First-principles data

gaseous C5F12, name: perfluoropentane
functional: G0W0@ωB97X-D3(BJ)//ωB97X-D3(BJ)
remark: not checked against measurements
ionisation energy of occupied level 18, counted from the highest, degenerate levels grouped: 25.1 eV
ionisation energy of occupied level 19, counted from the highest, degenerate levels grouped: 26.6 eV
ionisation energy of occupied level 20, counted from the highest, degenerate levels grouped: 27.4 eV
ionisation energy of occupied level 21, counted from the highest, degenerate levels grouped: 39.3 eV
ionisation energy of occupied level 23, counted from the highest, degenerate levels grouped: 40.9 eV

gaseous BCl2(OPh), name: dichloro(phenoxy)borane
functional: G0W0@ωB97X-D3(BJ)//ωB97X-D3(BJ)
remark: not checked against measurements
ionisation energy of occupied level 18, counted from the highest, degenerate levels grouped: 20.3 eV
ionisation energy of occupied level 19, counted from the highest, degenerate levels grouped: 20.6 eV
ionisation energy of occupied level 20, counted from the highest, degenerate levels grouped: 23.9 eV
ionisation energy of occupied level 21, counted from the highest, degenerate levels grouped: 25.5 eV
ionisation energy of occupied level 22, counted from the highest, degenerate levels grouped: 26.2 eV
ionisation energy of occupied level 23, counted from the highest, degenerate levels grouped: 26.8 eV